Crystal; Symmetry; Functional; Result
Ni2BO3F; Pnma; r²SCAN; maximum local spin moment 1.710 μB
orthorhombic Mn2AlBi; Pmn2_1; PBEsol; calculated band gap 0.00 eV
LaRu3As2; P6/mmm; MACE-MPA-0 (machine-learned potential); "G_VRH 73.67 GPa; isotropic Young's modulus in the Voigt–Reuss–Hill (VRH) scheme 190.7 GPa; C11 238.1 GPa; C12 86.93 GPa; C13 109.2 GPa; C33 328.6 GPa"
tetragonal TiCo2PdSi8; P4/mmm; MACE-MPA-0 (machine-learned potential); "C44 73.50 GPa; Poisson's ratio from the Hill-averaged bulk and shear moduli 0.344; longitudinal sound velocity v_l (polycrystalline) 6.635 km s⁻¹; polycrystalline shear wave velocity 3.238 km s⁻¹; θ_D from the mean sound velocity 444.2 K"